According to PBEsol+DMFT, MgSc2Rh (P4mm) (under 6 GPa) has a long-time d-shell moment in the paramagnet (maximum over sites) of 0.045 μB, a largest unscreened (instantaneous) d-shell local moment of 1.071 μB and a mass enhancement m*/m of 1.013.
At the PBEsol+DMFT level, SrRhGa (P4/nmm) shows a long-time d-shell moment in the paramagnet (maximum over sites) of 0.029 μB, a largest unscreened (instantaneous) d-shell local moment of 1.114 μB and a mass enhancement m*/m of 1.030.
At the PBEsol+DMFT level, Ti2PSe2 (C2/m) shows a long-time d-shell moment in the paramagnet (maximum over sites) of 0.084 μB, a largest unscreened (instantaneous) d-shell local moment of 1.550 μB and a mass enhancement m*/m of 1.128.
According to PBEsol+DMFT, rutile vanadium dioxide (P42/mnm) has a long-time d-shell moment in the paramagnet (maximum over sites) of 0.652 μB, a largest unscreened (instantaneous) d-shell local moment of 1.572 μB and a mass enhancement m*/m of 2.037.
At the PBEsol+DMFT level, C54 titanium disilicide shows a long-time d-shell moment in the paramagnet (maximum over sites) of 0.070 μB, a largest unscreened (instantaneous) d-shell local moment of 1.639 μB and a mass enhancement m*/m of 1.098.
According to PBEsol+DMFT, CoAlSi (P21/m) has a long-time d-shell moment in the paramagnet (maximum over sites) of 0.086 μB, a largest unscreened (instantaneous) d-shell local moment of 1.295 μB and a mass enhancement m*/m of 1.168.
At the PBEsol+DMFT level, 1T-niobium diselenide (under 4 GPa) shows a long-time d-shell moment in the paramagnet (maximum over sites) of 0.158 μB, a largest unscreened (instantaneous) d-shell local moment of 1.710 μB and a mass enhancement m*/m of 1.114.
At the PBEsol+DMFT level, Li4Co (I4/m) shows a long-time d-shell moment in the paramagnet (maximum over sites) of 1.314 μB, a largest unscreened (instantaneous) d-shell local moment of 1.672 μB and a mass enhancement m*/m of 4.491.
At the PBEsol+DMFT level, LiMoOsAl (F-43m) shows a long-time d-shell moment in the paramagnet (maximum over sites) of 0.000 μB, a largest unscreened (instantaneous) d-shell local moment of 1.746 μB and a mass enhancement m*/m of 1.059.
According to PBEsol+DMFT, Ti3Os (Immm) has a long-time d-shell moment in the paramagnet (maximum over sites) of 0.183 μB, a largest unscreened (instantaneous) d-shell local moment of 1.638 μB and a mass enhancement m*/m of 1.175.
At the PBEsol+DMFT level, TiRuAl4 (Cmmm) shows a long-time d-shell moment in the paramagnet (maximum over sites) of 0.206 μB, a largest unscreened (instantaneous) d-shell local moment of 1.649 μB and a mass enhancement m*/m of 1.150.
According to PBEsol+DMFT, CuAu-I-type MnPd has a long-time d-shell moment in the paramagnet (maximum over sites) of 3.981 μB and a largest unscreened (instantaneous) d-shell local moment of 4.058 μB.
At the PBEsol+DMFT level, TiCo2Sn (I4/mmm) shows a long-time d-shell moment in the paramagnet (maximum over sites) of 0.557 μB, a largest unscreened (instantaneous) d-shell local moment of 1.593 μB and a mass enhancement m*/m of 2.051.
At the PBEsol+DMFT level, ZrNbAs2 (P63mc) shows a long-time d-shell moment in the paramagnet (maximum over sites) of 0.178 μB, a largest unscreened (instantaneous) d-shell local moment of 1.773 μB and a mass enhancement m*/m of 1.108.
According to PBEsol+DMFT, Mg2YRu2 (I4/mmm) has a long-time d-shell moment in the paramagnet (maximum over sites) of 0.423 μB, a largest unscreened (instantaneous) d-shell local moment of 1.486 μB and a mass enhancement m*/m of 1.494.
At the PBEsol+DMFT level, alpha-V2O5 (Pmmn) shows a long-time d-shell moment in the paramagnet (maximum over sites) of 0.000 μB and a largest unscreened (instantaneous) d-shell local moment of 1.462 μB.
At the PBEsol+DMFT level, CoPtF6 (R-3) ((10-10) in-plane biaxial strain of -0.8%) shows a long-time d-shell moment in the paramagnet (maximum over sites) of 2.916 μB and a largest unscreened (instantaneous) d-shell local moment of 2.933 μB.
At the PBEsol+DMFT level, TiS3 (titanium trisulfide) (Cmcm) ((010) in-plane biaxial strain of +0.75%) shows a long-time d-shell moment in the paramagnet (maximum over sites) of 0.038 μB and a largest unscreened (instantaneous) d-shell local moment of 1.483 μB.
At the PBEsol+DMFT level, FeGa3 (iron trigallide) (P42/mnm) shows a long-time d-shell moment in the paramagnet (maximum over sites) of 0.042 μB and a largest unscreened (instantaneous) d-shell local moment of 1.669 μB.
According to PBEsol+DMFT, Ni3Fe (I4/mmm) has a long-time d-shell moment in the paramagnet (maximum over sites) of 2.415 μB and a largest unscreened (instantaneous) d-shell local moment of 2.677 μB.
At the PBEsol+DMFT level, Ti2N (Pnnm) (on the lattice of Hf2N) shows a long-time d-shell moment in the paramagnet (maximum over sites) of 0.127 μB, a largest unscreened (instantaneous) d-shell local moment of 1.575 μB and a mass enhancement m*/m of 1.240.
According to PBEsol+DMFT, Ni5SbTe2 (I4/mmm) has a long-time d-shell moment in the paramagnet (maximum over sites) of 0.106 μB, a largest unscreened (instantaneous) d-shell local moment of 0.996 μB and a mass enhancement m*/m of 1.465.
At the PBEsol+DMFT level, TaMoSe3Te (P3m1) shows a long-time d-shell moment in the paramagnet (maximum over sites) of 0.023 μB, a largest unscreened (instantaneous) d-shell local moment of 1.777 μB and a mass enhancement m*/m of 1.011.
At the PBEsol+DMFT level, PdSiS4 (P-1) shows a long-time d-shell moment in the paramagnet (maximum over sites) of 0.048 μB and a largest unscreened (instantaneous) d-shell local moment of 0.991 μB.
According to PBEsol+DMFT, Pt2NiCuAl2 (R3m) (applied [1-100]–[11-20] shear of +4.5%) has a long-time d-shell moment in the paramagnet (maximum over sites) of 0.275 μB, a largest unscreened (instantaneous) d-shell local moment of 1.026 μB and a mass enhancement m*/m of 1.575.
According to PBEsol+DMFT, HfLiNi (I4mm) has a long-time d-shell moment in the paramagnet (maximum over sites) of 0.050 μB, a largest unscreened (instantaneous) d-shell local moment of 1.035 μB and a mass enhancement m*/m of 1.096.
At the PBEsol+DMFT level, NiCuAl2 (P3m1) shows a long-time d-shell moment in the paramagnet (maximum over sites) of 0.081 μB, a largest unscreened (instantaneous) d-shell local moment of 0.955 μB and a mass enhancement m*/m of 1.224.
At the PBEsol+DMFT level, Cr2RuIr5 (I4/mmm) shows a long-time d-shell moment in the paramagnet (maximum over sites) of 0.999 μB, a largest unscreened (instantaneous) d-shell local moment of 2.270 μB and a mass enhancement m*/m of 1.689.
At the PBEsol+DMFT level, NiGa2O4 (nickel gallate) (P-3m1) shows a long-time d-shell moment in the paramagnet (maximum over sites) of 1.878 μB and a largest unscreened (instantaneous) d-shell local moment of 1.912 μB.
According to PBEsol+DMFT, Ta4Cr3RuN4 (I4mm) has a long-time d-shell moment in the paramagnet (maximum over sites) of 0.304 μB, a largest unscreened (instantaneous) d-shell local moment of 1.942 μB and a mass enhancement m*/m of 1.244.
At the PBEsol+DMFT level, FeRhCoSi (F-43m) shows a long-time d-shell moment in the paramagnet (maximum over sites) of 2.692 μB and a largest unscreened (instantaneous) d-shell local moment of 2.855 μB.
At the PBEsol+DMFT level, A15 Nb3Au shows a long-time d-shell moment in the paramagnet (maximum over sites) of 0.205 μB, a largest unscreened (instantaneous) d-shell local moment of 1.757 μB and a mass enhancement m*/m of 1.168.